Computed values

According to HISS, In substituting for Mo in MoP2 in Cmc21 (12.5% In) has an electronic density of states near the Fermi level (within about 0.4 eV) of 0.141 states/eV per atom.
According to r²SCAN+SOC, Ru3Nb2Ti in P4/mmm, tetragonal (remark: doubtful: it includes the strain energy of another functional's geometry) has a formation enthalpy of -0.44 eV atom⁻¹.
At the r2SCAN meta-GGA level, a (11-20)-oriented AuV4SiC2 surface in P-6m2, hexagonal (film thickness 5.8 Å) shows a computed electronic band gap of 0.00 eV.
According to r2SCAN meta-GGA, a (100)-oriented Al4Ti2Y surface in I4/mmm, tetragonal (film thickness 3.4 Å) has a surface energy per unit area of 1.84 J/m2.
According to BEEF-vdW, a (10-10)-oriented InRh2Ba surface in R-3m, rhombohedral (film thickness 8.0 Å) (remark: doubtful: it includes the strain energy of another functional's geometry) has a surface energy per unit area of 0.99 J/m2.
At the r²SCAN+D3(BJ) level, a N_{O} center (next to 1 Cd and 3 Sn) in ordered Cd0.5Zn0.5SnO2 in Pm, monoclinic (1 of 16 replaced) shows an a of 4.728 Å, a lattice constant b of 3.288 Å, a lattice parameter c of 7.751 Å, an avg. dopant–NN distance (4 neighbors) of 2.180 Å and a relative change in volume per atom of -0.502 %.
According to HSE06 hybrid DFT, a (10-10)-oriented Ga3CoTi2 surface in P63/mmc, hexagonal (film thickness 13.0 Å) has a computed electronic band gap of 0.00 eV.
At the r2SCAN meta-GGA level, MnTi4Zr in C2/m, monoclinic shows a formation enthalpy of -0.01 eV atom⁻¹.